{"compound": "AlCCrZr", "space_group": "No. 187", "method": "PBEsol+DMFT", "largest lasting moment of a d shell in the paramagnet [μB]": 0.758, "largest instantaneous moment of a d shell [μB]": 2.090, "mass enhancement of the quasiparticles": 1.432}
{"compound": "ordered Hf0.5Ti0.5Br3", "space_group": "No. 162", "system": "neutral Br vacancy, simulation box of 24 atoms", "method": "PBEsol+DMFT", "largest lasting moment of a d shell in the paramagnet [μB]": 1.549, "largest instantaneous moment of a d shell [μB]": 1.869}